Compound; Symmetry; Method; ΔE relative to P41212 [meV per atom]
quartz (silicon dioxide); P3221, no. 154; BKS (force field); -56.81